Computed values

Q: What does HSE06 give for rhombohedral As4 Ir4 S3 Te1 (space group R3)?
A: The volume is 17.0 A^3/atom.

Task: estimate the SevenNet-l3i5 (machine-learned potential) result for monoclinic O3 Sb1 Sr1 (space group C2/m).
Answer: lowest optical phonon frequency at Γ (imaginary shown as negative) 70.59 cm⁻¹

Task: estimate the LDA result for MgMnSi (space group P4/nmm) (-1.2% uniaxial strain along [001]).
Answer: total magnetic moment per atom 0.60 μ_B/atom

Q: What does WC give for MgCdSe2 (space group P4/mmm)?
A: The heat of formation is -0.90 eV atom⁻¹.

Q: What does r2SCAN give for hexagonal Ag1 Ba2 Cu1 Sb2 (space group P-6m2) (-2% uniaxial deformation along [11-20])?
A: The cell length c is 9.488 angstrom, the ρ_calc is 6.282 g/cm³, the mean nearest-neighbour (NN) spacing is 2.997 angstrom, the d_min(Ag–first shell) is 2.714 angstrom, the maximum first-shell bond length around silver is 2.731 angstrom and the average Poisson strain is 0.557 %.

Q: What does HSEsol give for IrTi4Al5 (space group P4/mmm)?
A: The density of states N(E) averaged over approximately E_F ± 0.2 eV is 0.543 states/eV per atom.

Q: What does PBEsol give for NaSbO2 (space group C2/c)?
A: The reciprocal of the direction-averaged inverse hole effective mass is 0.853 m_e, the polycrystalline shear modulus in the Voigt-Reuss-Hill approximation is 23.31 GPa, the Young's modulus (Voigt–Reuss–Hill average) is 58.70 GPa, the polycrystalline Poisson's ratio ν (Hill average) is 0.259 and the polycrystalline longitudinal sound velocity is 3.841 km s⁻¹.

Task: estimate the B1WC result for rhombohedral Ca1 O6 Y2 Zr1 (space group R3) ([0001], [11-20] shear strain component = +6.75%).
Answer: calculated direct band gap 6.134 eV